| formula | space group | case | theory | remark | result |
|---|---|---|---|---|---|
| NiSi2 | Fm-3m | interstitial Pt | RPBE | not checked against measurements; the real crystal may never be dilute in its defects | E_f − E_f,min for Pt sites, Ni-rich limit bounded by zero native defect formation energy 3.20 eV; E_f − E_f,min for Pt sites, Si-rich limit bounded by zero native defect formation energy 4.25 eV; relative formation energy of Pt (most stable site = 0) at chemical potentials midway between the two limits 3.60 eV |
| Ni2Si | Pnma | Pt on Ni's site, the 4c Ni site whose nearest neighbor is Si at 2.29 Å | RPBE | not checked against measurements | E_f − E_f,min for Pt sites, Ni-rich limit bounded by zero native defect formation energy 0.05 eV; E_f − E_f,min for Pt sites, Si-rich limit bounded by zero native defect formation energy 0.05 eV; relative formation energy of Pt (most stable site = 0) at chemical potentials midway between the two limits 0.05 eV |
| TiSi | Pnma | Ti-site Pt | RPBE | not checked against measurements | E_f − E_f,min for Pt sites, Ti-rich limit bounded by zero native defect formation energy 4.06 eV; E_f − E_f,min for Pt sites, Si-rich limit bounded by zero native defect formation energy 0.00 eV; relative formation energy of Pt (most stable site = 0) at chemical potentials midway between the two limits 0.86 eV |
| MoSi2 | I4/mmm | Mo-site Pt | RPBE | not checked against measurements | E_f − E_f,min for Pt sites, Mo-rich limit bounded by zero native defect formation energy 3.29 eV; E_f − E_f,min for Pt sites, Si-rich limit bounded by zero native defect formation energy 0.00 eV; relative formation energy of Pt (most stable site = 0) at chemical potentials midway between the two limits 0.00 eV |